r2SCAN on r2SCAN+rVV10 geometries predicts that a surface Mo atom (bonded to 10 Mo, and to Ni of the adsorbate; level with the adsorbate-free surface's top heavy atom) beside intact adsorbed NiCp2 on bare Mo(110) (coverage 0.89 per nm²) (remark: partly dissociated, with a bond stretched by over 18%; at best metastable, as a reacted form is lower) has a Bader charge on Mo in the ground state of 0.04 e and a net Bader charge of the core-ionized molybdenum atom, core-hole charge included of -0.41 e.